Calculated properties

Within PET-OMat-S (machine-learned potential), the (11-20) surface of CsScS2 (R3m) (9.6 Å film) is found to have a γ$_{surf}$ of 0.31 J/m^2.
Within PBEsol+D3, the (11$\bar{2}$0) surface plane of trigonal SnCdPbS$_{3}$ (#156) (8.1 Å film) (remark: doubtful: it includes the strain energy of another functional's geometry) is found to have a γ$_{surf}$ of 0.68 J/m^2.
Within r2SCAN+rVV10, the (001) surface plane of B20 NiSi (6.7 Å film) (remark: doubtful: it includes the strain energy of another functional's geometry) is found to have a γ$_{surf}$ of 1.24 J/m^2.
Within MS-PBEl, the (10$\bar{1}$0) surface plane of hexagonal Al$_{2}$Ag$_{3}$Au$_{3}$ (#189) (18.8 Å film) (remark: doubtful: it includes the strain energy of another functional's geometry) is found to have a γ$_{surf}$ of 1.12 J/m^2.